With GFN1-xTB (tight binding), we obtain for Ga2AlAs3 in I-4m2 a cell volume per atom of 23.2 A^3/atom.
With GGA-PBEsol, we obtain for MoPt in P-3m1 a cell volume per atom of 15.3 A^3/atom.
Calculations on ScBa2BiO6 in P4/mmm, tetragonal (+4.5% biaxial strain in the (001) plane) with GGA-PBE yield a cell volume per atom of 16.7 A^3/atom.
With rev-vdW-DF2, we obtain for WMo3S4Te4 in Pm, monoclinic (+1.5% biaxial strain in the (001) plane) a cell volume per atom of 22.3 A^3/atom.
With vdW-DF-C09, we obtain for ZrPdS4 in P2/m, monoclinic a cell volume per atom of 19.1 A^3/atom.
Calculations on GeSi5 in P-3m1, trigonal with GFN1-xTB (tight binding) yield a cell volume per atom of 22.4 A^3/atom.
With GGA-PBEsol, we obtain for LiYSe2 in R-3m, rhombohedral a cell volume per atom of 22.2 A^3/atom.
With SevenNet-0 (machine-learned potential), we obtain for CdMnSSe in Cm (-1.5% biaxial strain in the (001) plane) a cell volume per atom of 25.7 A^3/atom.
With MACE-MPA-0 (machine-learned potential), we obtain for LaRhGe3 in I4mm, tetragonal (-3% biaxial strain in the (110) plane) a cell volume per atom of 19.7 A^3/atom.
Calculations on Y3Si6N11 in P4bm, tetragonal (at 9 GPa) with MACE-MPA-0+D3(BJ) (machine-learned potential) yield a cell volume per atom of 11.1 A^3/atom.
Calculations on ScLuAl2O6 in P21/c, monoclinic (at 9 GPa) with PET-MAD-S 1.6 (machine-learned potential) yield a cell volume per atom of 10.3 A^3/atom.
Calculations on Ti2SiGe in Pmma, orthorhombic with GGA-PBEsol yield a cell volume per atom of 16.9 A^3/atom.
Calculations on SrHfSe3 in Pm-3m, cubic with GGA-PBE yield a cell volume per atom of 28.4 A^3/atom.
Calculations on GaNO4 in P3121, trigonal with MACE-MPA-0 (machine-learned potential) yield a cell volume per atom of 10.8 A^3/atom.
Calculations on Cu2GaAlTe4 in I-4, tetragonal with PET-OMat-S (machine-learned potential) yield a cell volume per atom of 28.1 A^3/atom.
With GGA-PBEsol, we obtain for Au2GeS3 in Cc, monoclinic a cell volume per atom of 21.5 A^3/atom.